- HfGa₂O₅ in Cmcm: a search for hops corrected in HSE06 (with a learned potential, which alone relaxed some or all structures) (remark: here with no correction for the supercell's size) E_m (Cu_i, lowest-barrier path, HSE06) 0.672 eV
- GaLa₃O₆ in Cmc2₁: HSE06 (on a learned potential's structures, which DFT didn't relax again where its forces were small, with any size correction from that potential's own relaxations, and in HSE06's lattice) E_m (Cu_i, lowest-barrier path, HSE06) 0.314 eV
- Sc₃YO₆ in Ia3̄, ion: Cu, by: interstitial, directions: 1: a search for hops corrected in HSE06 (with a learned potential, which alone relaxed some or all structures) E_m (Cu_i, lowest-barrier path, HSE06) 0.913 eV
- VMgO₃ in Cmcm: HSE06 (on a learned potential's structures, which DFT didn't relax again where its forces were small, with any size correction from that potential's own relaxations, and in HSE06's lattice) (remark: here with no correction for the supercell's size) E_m (Cu_i, lowest-barrier path, HSE06) 0.165 eV
- MgAs₂O₆ in P3̄1m, ion: Cu, by: interstitial, directions: 1: a search for hops corrected in HSE06 (with a learned potential, which alone relaxed some or all structures) E_m (Cu_i, lowest-barrier path, HSE06) 0.08 eV
- pyrochlore Hf₂Gd₂O₇: HSE06 (on a learned potential's structures, which DFT didn't relax again where its forces were small, with any size correction from that potential's own relaxations, and in HSE06's lattice) E_m (Cu_i, lowest-barrier path, HSE06) 1.31 eV
- Y₂Ge₂O₇ in P2₁/c: a search for hops corrected in HSE06 (with a learned potential, which alone relaxed some or all structures) (remark: here with no correction for the supercell's size) E_m (Cu_i, lowest-barrier path, HSE06) 0.804 eV
- Ga₅Gd₃O₁₂ garnet, ion: Cu, by: interstitial, directions: 1: a search for hops corrected in HSE06 (with a learned potential, which alone relaxed some or all structures) E_m (Cu_i, lowest-barrier path, HSE06) 0.221 eV
- ZnMg₂O₃ in P3̄m1: HSE06 (on a learned potential's structures, which DFT didn't relax again where its forces were small, with any size correction from that potential's own relaxations, and in HSE06's lattice) E_m (Cu_i, lowest-barrier path, HSE06) 0.147 eV
- SrSi₄O₉ in P321: a search for hops corrected in HSE06 (with a learned potential, which alone relaxed some or all structures) (remark: here with no correction for the supercell's size) E_m (Cu_i, lowest-barrier path, HSE06) 1.175 eV
- InAsO₃ in R3m: HSE06 (on a learned potential's structures, which DFT didn't relax again where its forces were small, with any size correction from that potential's own relaxations, and in HSE06's lattice) E_m (Cu_i, lowest-barrier path, HSE06) 0.701 eV
- CsK2ScV2O8 in P-3m1: a search for hops corrected in HSE06 (with a learned potential, which alone relaxed some or all structures) E_m (Cu_i, lowest-barrier path, HSE06) 0.894 eV
- Nb₂NiO₆ in Pbcn: a search for hops corrected in HSE06 (with a learned potential, which alone relaxed some or all structures) E_m (Cu_i, lowest-barrier path, HSE06) 0.122 eV
- Sr4Ti3O10 in I4/mmm: a search for hops corrected in HSE06 (with a learned potential, which alone relaxed some or all structures) E_m (Cu_i, lowest-barrier path, HSE06) 0.19 eV
- Ag2GeO3 in P212121: a search for hops corrected in HSE06 (with a learned potential, which alone relaxed some or all structures) E_m (Cu_i, lowest-barrier path, HSE06) 0.675 eV
- MoAl₂O₆ in P4₂/mnm: a search for hops corrected in HSE06 (with a learned potential, which alone relaxed some or all structures) (remark: here with no correction for the supercell's size) E_m (Cu_i, lowest-barrier path, HSE06) 0.425 eV
- Nb₆Mg₃O₁₁ in P3̄m1: HSE06 (on a learned potential's structures, which DFT didn't relax again where its forces were small, with any size correction from that potential's own relaxations, and in HSE06's lattice) (remark: here with no correction for the supercell's size) E_m (Cu_i, lowest-barrier path, HSE06) 1.269 eV
- Pd₃MnO₆ in Cmmm: a search for hops corrected in HSE06 (with a learned potential, which alone relaxed some or all structures) E_m (Cu_i, lowest-barrier path, HSE06) 1.021 eV
- K2Ga4O7 in P-31m: a search for hops corrected in HSE06 (with a learned potential, which alone relaxed some or all structures) E_m (Cu_i, lowest-barrier path, HSE06) 0.351 eV
- orthorhombic CoLa₂O₄ in Cmce, ion: Cu, by: interstitial, directions: 1: a search for hops corrected in HSE06 (with a learned potential, which alone relaxed some or all structures) E_m (Cu_i, lowest-barrier path, HSE06) 0.134 eV
- zircon (ZrSiO₄): HSE06 (on a learned potential's structures, which DFT didn't relax again where its forces were small, with any size correction from that potential's own relaxations, and in HSE06's lattice) E_m (Cu_i, lowest-barrier path, HSE06) 0.007 eV
- pre-perovskite PbTiO3 in I4/m: a search for hops corrected in HSE06 (with a learned potential, which alone relaxed some or all structures) (remark: here with no correction for the supercell's size) E_m (Cu_i, lowest-barrier path, HSE06) 0.451 eV
- Ti₈O₁₃ in R3̄: HSE06 (on a learned potential's structures, which DFT didn't relax again where its forces were small, with any size correction from that potential's own relaxations, and in HSE06's lattice) E_m (Cu_i, lowest-barrier path, HSE06) 0.576 eV
- fergusonite NbYO₄ in C2/c: HSE06 (on a learned potential's structures, which DFT didn't relax again where its forces were small, with any size correction from that potential's own relaxations, and in HSE06's lattice) E_m (Cu_i, lowest-barrier path, HSE06) 1.031 eV
- HfGe₂O₆ in C2/c: a search for hops corrected in HSE06 (with a learned potential, which alone relaxed some or all structures) (remark: here with no correction for the supercell's size) E_m (Cu_i, lowest-barrier path, HSE06) 0.547 eV
- Ga2TiO5 in Cmcm: HSE06 (on a learned potential's structures, which DFT didn't relax again where its forces were small, with any size correction from that potential's own relaxations, and in HSE06's lattice) (remark: here with no correction for the supercell's size) E_m (Cu_i, lowest-barrier path, HSE06) 1.114 eV
- AlGa₂N₃ in Imm2: HSE06 (on a learned potential's structures, which DFT didn't relax again where its forces were small, with any size correction from that potential's own relaxations, and in HSE06's lattice) (remark: here with no correction for the supercell's size) E_m (Cu_i, lowest-barrier path, HSE06) 1.695 eV
- TaBO4 in I41/amd: a search for hops corrected in HSE06 (with a learned potential, which alone relaxed some or all structures) E_m (Cu_i, lowest-barrier path, HSE06) 0.103 eV
- trirutile-type Ta₂NiO₆: a search for hops corrected in HSE06 (with a learned potential, which alone relaxed some or all structures) E_m (Cu_i, lowest-barrier path, HSE06) 0.552 eV
- In₄Sc₂O₉ in P3̄c1: a search for hops corrected in HSE06 (with a learned potential, which alone relaxed some or all structures) E_m (Cu_i, lowest-barrier path, HSE06) 1.37 eV
- ZnMnTi2O6 in R3, ion: Cu, by: interstitial, directions: 1: a search for hops corrected in HSE06 (with a learned potential, which alone relaxed some or all structures) E_m (Cu_i, lowest-barrier path, HSE06) 0.281 eV
- hexagonal perovskite Ta₄Ba₅O₁₅: a search for hops corrected in HSE06 (with a learned potential, which alone relaxed some or all structures) E_m (Cu_i, lowest-barrier path, HSE06) 1.391 eV